1. atomic S/RuAl(110), clean surface, surface coverage 1.00 /nm²: r²SCAN+rVV10 substrate deformation energy E_def,sub 0.16 eV, interaction energy of the deformed adsorbate and surface -5.67 eV, E_ads,nl (nonlocal dispersion part of the adsorption energy) -0.18 eV, adsorption-induced change in zero-point energy 0.04 eV, highest harmonic wavenumber of the adsorbate 399 cm^-1
2. oxygen vacancy in amorphous mixed In–Ga oxide, metal ratio In:Ga = 2:1: DD-PBE0 (remark: a learned potential made the glass; not checked against measurements; leaves out sites that trap nothing; some of its traps are shallow in r2SCAN, and may ionise in a larger cell) site-to-site variation (standard deviation) of the +2/0 defect level 0.32 eV, spread (1σ) of the +2/0 defect transition level over sites, once any downhill hop has occurred in each charge state 0.29 eV, inter-site standard deviation of the ε(+2/0) transition level, same-site charge states 0.35 eV
3. (0001)-oriented β-Si3N4 with surface concentrations of 6.0 × 10¹⁴ NH2/cm² and 6.0 × 10¹⁴ NH/cm², C atom (in C9H24HfN3; bonded to 3 H and N; C-N 1.45 Å) of the adsorbed product of the step N-H* + Hf(NEtMe)4 → N-Hf(NEtMe)3* + HNEtMe, at a coverage of 0.67/nm²: PBEsol ΔSCF on r²SCAN+rVV10 geometries (remark: its lab check passed, but had no case like this; the product may have lower forms) C 1s core ionization energy (relative to the vacuum level of the surface with no adsorbate, calibrated using one experimental peak) 289.47 eV
4. decomposition SiI3CH2CHCH2* → SiI2CH2CHCH2* + I* over MnP-structured RhSi (011), Si termination, axes b < a < c: optB88-vdW//rev-vdW-DF2 (remark: not checked against measurements) reaction energy with each species adsorbed separately -1.46 eV
5. a-In–Ga–Zn–O with cation ratio In:Ga:Zn = 5:1:6, O atom (bonded to 1 In and 3 Zn; 3.67 Å from the defect) at interstitial H (charge +1; as a hydroxyl; nearest metals Zn at 2.5 Å, Zn at 2.6 Å, In at 2.6 Å, In at 2.6 Å and In at 2.8 Å): r2SCAN (remark: such values missed their lab check; a learned potential made the glass) electric quadrupole coupling constant C_Q of the O-17 nucleus -3.75 MHz, quadrupolar asymmetry 0.54
6. zinc-blende SiC, vacant C site neighboring substitutional N on the C site, at the energy minimum of the migration path: r2SCAN (remark: a rival form or path lies close; the pair may not be bound; not checked against measurements) relaxation volume in charge state +2 with the Fermi level at the valence band maximum -3.6 Å^3, relaxation volume at charge +2, Fermi level at the bottom of the conduction band -4.5 Å^3
7. TaI on the Al-terminated (110) surface of Al3Ta: rev-vdW-DF2 shortest tantalum-tantalum bond from adsorbate to surface 2.58 Å, shortest Ta-Al distance (adsorbate Ta, surface Al) 2.70 Å, Ta-I bond length of the adsorbed species 2.72 Å
8. amorphous Al2O3 with 7.2×10¹⁴ OH/cm², reaction O-H* + MoOF4 → O-MoOF3* + HF at a full inhibitor layer of (dimethylamino)trimethylsilane (bound by SiMe3(NMe2) + H* → SiC3H9* + C2H7N; 2.7 per nm²), 1.11 nm² periodic slab model: r²SCAN+rVV10 (remark: not checked against measurements; one patch of a glass that a learned potential made; the slab has a lower form) ΔE‡ relative to the separated reactants 0.29 eV, Ea from the adsorbed state 1.10 eV, ETS(inhibited) − ETS(uninhibited), each at its best site 1.62 eV, ΔE, separated reactants → adsorbed products -0.19 eV, reaction energy between isolated reactants and isolated products 0.18 eV
9. a-In–Ga–Zn–O with cation ratio In:Ga:Zn = 5:1:3, O atom (bonded to 3 In and 1 Zn; 3.09 Å from the defect) at an O vacancy holding two H (charge 0; as two H on metals; the missing O was bonded to 3 In and 1 Zn; nearest metals In at 2.0 Å, In at 2.5 Å, Zn at 2.5 Å, In at 2.7 Å and In at 2.8 Å): r2SCAN (remark: such values missed their lab check; a learned potential made the glass; includes a lasting rearrangement of the glass) electric quadrupole coupling constant C_Q of the O-17 nucleus 1.11 MHz, quadrupolar asymmetry 0.58
10. protonation of adsorbed acac by NH3* to form Hacac* and NH2* on Ni(111), Hacac: acetylacetone (enol), acac: acetylacetonate: harmonic transition-state theory on optB88-vdW//rev-vdW-DF2 (remark: the same calculation in rev-vdW-DF2 missed its lab check on barriers) log10 k_fwd (s⁻¹ per site, unit coverages) at 200 °C 2.8, log10 k_fwd (s⁻¹ per site, unit coverages) at 300 °C 4.4, log10 k_fwd (s⁻¹ per site, unit coverages) at 400 °C 5.5, log10 of the reverse rate constant in s⁻¹ at 300 °C, per site at unit coverages 9.3
11. aqueous ligand exchange reaction [Ge(HO2)(OH)5]²⁻ + H2O2 → [Ge(HO2)2(OH)4]²⁻ + H2O, ligand, in any protonation state: peroxide: ωB97M-V/C-PCM//B3LYP-D4 with no outer waters (remark: not checked against measurements, and ωB97M-V/SMD's mean absolute error on binding constants is 8.1 log units) log10(Keq) at T = 25 °C 4.8
12. N(Si)2(Ga) dangling-bond defect near the interfaces of Si3N4 with the polar faces of Al0.25Ga0.75N, 1.4 Å into the amorphous Si3N4 from interface 1, the metal face, (0001), of Al0.25Ga0.75N against Si3N4: HSE06 (remark: one site in one model; the glass itself may hold the carrier; this method missed its lab check) 0/-1 trap level above the Al0.25Ga0.75N valence band edge 0.78 eV, EC − Et (0/-1, Al0.25Ga0.75N) 2.94 eV, Fermi level above the amorphous Si3N4 VBM at which charge states 0 and -1 have equal formation energy 0.10 eV, (0/-1) charge transition level below the CBM of amorphous Si3N4 4.34 eV
13. InP, substitutional Bi on the P site, charge-neutral: HSE06 (partly with r²SCAN force constants) + T-matrix (remark: not checked against measurements) phonon-scattering resonance frequency f_res 1.3 THz
14. carbon–tin neutral-atom pair in isolation, lowest electronic state found, relative to the separated-atom limit: scalar-relativistic r²SCAN (remark: not checked against measurements) E_int at R = 0.45 Å 862.8 eV, E_int at R = 0.5 Å 643.8 eV, E_int at R = 0.6 Å 362.1 eV, E_int at R = 0.7 Å 209.7 eV, E_int at R = 0.8 Å 126.0 eV, E_int at R = 0.9 Å 78.05 eV
15. Cl at the bcc Mo Σ5(001) twist boundary, solute in interstitial positions, 1.01 per nm² of boundary area: LAK + Landauer transport (remark: the same calculation in r2SCAN missed its lab check on pure metals' clean boundaries; may not be converged) solute-induced increase in specific grain boundary resistance 0.11 fΩ m², specific resistance 1.30 fΩ m², mean electron reflection probability 60.8 %, Landauer conductance per unit area 0.4685 ×10¹⁵ S/m²
16. a-In–Ga–Zn–O with cation ratio In:Ga:Zn = 2:1:2, Ga atom (neighbours O at 1.84, 1.85 and 1.89 Å; nearest metal Zn at 3.09 Å; 1.8 Å from the defect) with the most spin in its sphere at an O vacancy (charge +1; the missing O was bonded to 2 In, 1 Ga and 1 Zn; nearest metals Ga at 1.8 Å, Zn at 1.9 Å, In at 2.7 Å, In at 2.7 Å and Zn at 3.3 Å): HSE06 on r²SCAN geometries (remark: not checked against measurements; a learned potential made the glass; this method's Ga and In couplings were 30 to 70% too small in two measured radicals; the isotropic part lacks core polarization; this form is never the stable one in HSE06) ⁶⁹Ga isotropic hyperfine coupling constant 964 MHz, smallest-magnitude principal value of the ⁶⁹Ga hyperfine tensor 914 MHz, intermediate-magnitude principal component of the gallium-69 hyperfine interaction 915 MHz, principal value of A(⁶⁹Ga) with the largest magnitude 1063 MHz
17. gas-phase dissociative ionization e⁻ + SiF3(OtBu) → SiF3⁺ + OtBu + 2 e⁻: PBE0-D3(BJ)//ωB97X-D3(BJ) (remark: not checked against measurements) thermochemical threshold at 0 K 14.47 eV
18. a-In–Ga–Zn–O with cation ratio In:Ga:Zn = 3:1:2, O atom (bonded to 4 Zn; 2.91 Å from the defect) at an O vacancy holding one H (charge +1; as H on metal; the missing O was bonded to 2 In and 2 Zn; nearest metals Zn at 1.9 Å, In at 2.1 Å, In at 2.9 Å, Zn at 3.1 Å and Ga at 3.1 Å): r2SCAN (remark: such values missed their lab check; a learned potential made the glass) electric quadrupole coupling constant C_Q of the O-17 nucleus 0.86 MHz, quadrupolar asymmetry 0.65
19. calcium–cesium neutral-atom pair in isolation, lowest electronic state found, classical scattering, repulsive part of the potential, vs. center-of-mass energy: scalar-relativistic MP2 (remark: not checked against measurements; less sure, as one determinant describes the pair poorly) momentum-transfer cross section at 100 eV 5.31 Å², momentum-transfer cross section at 300 eV 3.06 Å², momentum-transfer cross section at 1000 eV 1.49 Å², momentum-transfer cross section at 3000 eV 0.740 Å²
20. (3 NH2 + 1 NH3) per 4 top Al atoms on AlN(0001), reaction N-H* + Hf(MeCp)2Me(OMe) → N-Hf(MeCp)2Me* + MeOH (with that N pulled off the surface, so that the unit has no bond to the surface; Hf(MeCp)2Me(OMe) = methoxo(methyl)bis(methylcyclopentadienyl)hafnium), 1.00 nm² periodic slab model: rev-vdW-DF2//r²SCAN+rVV10 (remark: not checked against measurements; a product has no bond to the surface, and might desorb; the polar slab has an unscreened field) ΔE, separated reactants → adsorbed products 1.16 eV, reaction energy between isolated reactants and isolated products 1.64 eV, by-product desorption energy 0.48 eV
21. sinoite (Si2ON2), substitutional C on the Si site, under the most favourable growth conditions for the dopant, Δμ_C = 0 eV and Δμ_Si = -1.69 eV relative to the elemental phases: r²SCAN with HSE06 band edges (remark: not checked against measurements) formation energy at the VBM for charge state 0 4.53 eV, formation energy at the VBM for charge state -1 9.88 eV, formation energy for EF in the middle of the band gap 4.53 eV
22. MgO, C interstitial: HSE06 (remark: this charge state isn't settled) nearest-neighbour distance dNN of C (neighbour: O), charge +4 1.40 Å, nearest-neighbour distance dNN of C (neighbour: O), charge +1 1.20 Å, nearest-neighbour distance dNN of C (neighbour: O), charge 0 1.29 Å, nearest-neighbour distance dNN of C (neighbour: O), charge -1 1.39 Å, nearest-neighbour distance dNN of C (neighbour: O), charge -2 1.51 Å
23. unsupported 3-cation-layer HfO2 (110) slab cleaved from the centrosymmetric orthorhombic Pbcn phase, indices based on a 4.9 × 5.7 × 5.2 Å unit cell, bare surfaces: r²SCAN+rVV10 (remark: not checked against measurements; the k-mesh can miss a band edge) electron affinity from the bulk CBM, averaged over both surfaces 1.71 eV
24. parallel bilayer of SnS2 on H-MoTe2 with its upper layer shifted 5/12 of the cell's long diagonal from AbA AbC stacking, sites lettered from the bottom, anions in capitals, strained to a common lattice, AbA BcA is at 1/3: r²SCAN+rVV10 (remark: not checked against measurements; rough, as the gap is nearly or fully closed) relative stacking energy (AbA BcA set to zero) 12.75 meV per unit cell, vdW gap d_vdW (atomic plane to atomic plane) 3.339 Å, electrostatic potential jump from the vacuum below to the vacuum above -139.0 mV